DFT results

Within PBEsol, wurtzite Zn0.67Mg0.33O with Al on 12.5% of the cation sites and compensating vacancies on 6.25% of the cation sites (stress-free, one quasi-random Zn23Mg16Al6O48 cell, single domain) (remark: the same calculation in r2SCAN+rVV10 missed its lab check) is found to have a piezoelectric constant d33 of 19.8 pm/V, a piezoelectric constant d31 of -8.2 pm/V, a piezoelectric constant d15 of -10.3 pm/V and a piezoelectric constant d33,f of a clamped film (along c) of 10.41 pm/V.
the gas-phase reaction InMe2(NHEt) → InHMe2 + HN=CHMe was studied in PBE0-D3(BJ) (remark: not checked against measurements), where its reaction enthalpy at 298 K equals 113.4 kJ/mol and its reaction entropy at 298 K and 1 bar equals 158 J/(mol K).
Within HSE06 ΔSCF on r²SCAN+rVV10 geometries, a surface Ga atom (bonded to 3 O, and to Cl of the adsorbate; 1.9 Å below the adsorbate-free surface's top heavy atom) beside reacted BCl3 (split into BCl2 (on O and Zn) and Cl (on Ga)) on bare amorphous InGaZnO4 (coverage 0.86 per nm²) (remark: its lab check passed, but had no case like this; one small patch, and a learned potential made the glass; other products may be lower) is found to have a core-level Ga 2p3/2 binding-energy shift (relative to the substrate's own line) of 0.29 eV.
Within r2SCAN, an O atom (bonded to 2 In and 2 Zn; 3.06 Å from the defect) at an O vacancy (charge 0; the missing O was bonded to 2 In and 2 Zn; nearest metals In at 1.7 Å, Zn at 2.2 Å, In at 2.4 Å, Zn at 2.6 Å and Zn at 3.3 Å) in amorphous InZnO_x (In/Zn = 2/1) (remark: not checked against measurements; a learned potential made the glass; with the core hole its sign may differ) is found to have an initial-state O 1s binding-energy shift (relative to its element's mean in the defect-free film) of 0.06 eV and an initial-state O 1s binding-energy shift (relative to the same atom without the defect) of 0.10 eV.
Within r2SCAN, a defect pair of interstitial H and Si substituting for Al in α-Al2O3 in R-3c (charge 0, C1 symmetry, local vibrational mode: the 2nd highest of 3, a bend or wag of H across its bond to Si) (remark: the structure may be metastable in r2SCAN) is found to have an isotope shift of the harmonic wavenumber (³⁰Si in place of ²⁸Si at the defect's Si) of -1.1 cm-1.
the C–Hf pair (neutral atoms, isolated) (spin treatment: unrestricted, state: lowest found) was studied in scalar-relativistic Hartree-Fock (remark: unlike r2SCAN's), where its net number of unpaired spins (0.25 Å apart) equals 2, its net number of unpaired spins (0.3 Å apart) equals 2, its net number of unpaired spins (0.35 Å apart) equals 2, its net number of unpaired spins (0.6 Å apart) equals 2 and its net number of unpaired spins (1.2 Å apart) equals 2.
Mo(CO)2(NO) on Mo(111) was studied in r²SCAN+rVV10//rev-vdW-DF2 (remark: the same calculation in rev-vdW-DF2 missed its lab check), where its formation energy (against Mo(s), CH4(g), H2O(g), NH3(g) and H2(g)) equals 2.83 eV.
Bis(ethylcyclopentadienyl)ruthenium adsorbed on a full inhibitor layer of butylamine (bound by BuNH2 → C4H11N*; 1.7 per nm²) on amorphous Si3N4, surface groups: 4.3 NH2/nm² + 4.3 NH/nm² (lateral cell area: 1.16 nm²) was studied in transition-state theory on ωB97M-V//r²SCAN+rVV10 (remark: not checked against measurements; one patch of a glass that a learned potential made; the reference layer relaxed to a lower form; the slab has a lower form; with estimated vibrations), where its Arrhenius activation energy of molecular desorption (250 °C) equals 1.18 eV, its log10 of the rate constant of molecular desorption in s⁻¹ (150 °C) equals 4.2, its log10 of the rate constant of molecular desorption in s⁻¹ (250 °C) equals 6.9 and its log10 of the rate constant of molecular desorption in s⁻¹ (350 °C) equals 8.7.
the net ALD cycle Ru(CH2CHCHCH2)(CO)3 (g) + 3/4 CH3CH2OH (g) → Ru (s) + 1/4 CH2CHCHCH2 (g) + 3/4 CH3CHO (g) + 3 CH2CO (g) was studied in ωB97M-V with measured sublimation enthalpies (remark: this method missed its lab check), where its reaction enthalpy at 298 K equals 2.65 eV.
the reaction CH3CH(CH3)NC(CH3)(O)NCH(CH3)CH3* → iPr-amd* + O* on Cu(111) (iPr-amd: N,N'-diisopropylacetamidinate) was studied in r²SCAN+rVV10//rev-vdW-DF2 (remark: the same calculation in rev-vdW-DF2 missed its lab check), where its activation barrier from the adsorbed reactant equals 0.04 eV.
Within rev-vdW-DF2, CH3CHOH(ads) → CH2CHOH(ads) + H(ads) on the Rh(111) surface (remark: this method missed its lab check) is found to have an activation barrier from the adsorbed reactant of 0.52 eV.
Substitutional La on the Ag site at the maximum of the generalized stacking fault energy (GSFE) curve for 1/6[11-2] slip on the (111) plane in Ag in Fm-3m was studied in RPBE on r²SCAN geometries (remark: not checked against measurements), where its segregation energy (on the site nearest the fault plane, negative if bound) equals -0.133 eV.
A Zn atom (neighbours O at 1.90, 1.90, 2.09 and 2.13 Å; nearest metal Ga at 2.74 Å; 2.23 Å from the defect) at an O vacancy (charge +1; the missing O was bonded to 1 Ga and 3 Zn; nearest metals Ga at 1.5 Å, Zn at 1.9 Å, Zn at 2.2 Å, Zn at 2.3 Å and Zn at 3.4 Å) in amorphous Ga-Zn oxide (Ga:Zn = 1:5) was studied in HSE06 on r²SCAN geometries (remark: not checked against measurements; a learned potential made the glass; the isotropic part lacks core polarization; this form is never the stable one in HSE06), where its isotropic ⁶⁷Zn hyperfine coupling equals -9.0 MHz, its principal ⁶⁷Zn hyperfine value (smallest in size) equals -6.8 MHz, its principal ⁶⁷Zn hyperfine value (middle in size) equals -9.1 MHz and its principal ⁶⁷Zn hyperfine value (largest in size) equals -11.0 MHz.
Within r²SCAN+rVV10//rev-vdW-DF2, an adlayer of CN on Si-terminated IrSi(011) (axes b < a < c) (1.57 nm² cell) (remark: not checked against measurements; the surface itself rearranges) is found to have a mean formation energy per adsorbate (7.6 per nm², against CH4(g), NH3(g) and H2(g)) of 2.71 eV, a mean formation energy per adsorbate (8.3 per nm², against CH4(g), NH3(g) and H2(g)) of 2.81 eV and a mean formation energy per adsorbate (11.4 per nm², against CH4(g), NH3(g) and H2(g)) of 3.26 eV.
Within r²SCAN on HSE06 geometries, a defect pair of interstitial F and a vacant Ge site in zinc-blende Si0.5Ge0.5 (an ordered alloy, charge -2, spin 1/2, about Cs symmetry, nucleus: Si with 4 Ge at 2.40 to 2.42 Å, 6.27 Å from the atom with the most spin, mean of 2 alike) (remark: the isotropic part lacks core polarization) is found to have an isotropic ²⁹Si hyperfine coupling a of -16.3 MHz and an axial ²⁹Si hyperfine coupling b (A∥ = a + 2b) of -2.23 MHz.
Within transition-state theory with Eckart tunneling on PW6B95-D3(BJ)//ωB97X-D3(BJ), the vapor-phase exchange reaction of MoCl5 with SiH3N(CH3)2 yielding Mo(N(CH3)2)Cl4 and SiH3Cl (remark: not checked against measurements; overstated, as the saddle lies below the reactants) is found to have a log10 of the rate constant in cm³ molecule⁻¹ s⁻¹ (100 °C, high-pressure limit) of -17.2, a log10 of the rate constant in cm³ molecule⁻¹ s⁻¹ (200 °C, high-pressure limit) of -17.1, a log10 of the rate constant in cm³ molecule⁻¹ s⁻¹ (300 °C, high-pressure limit) of -17.0 and a log10 of the rate constant in cm³ molecule⁻¹ s⁻¹ (400 °C, high-pressure limit) of -16.9.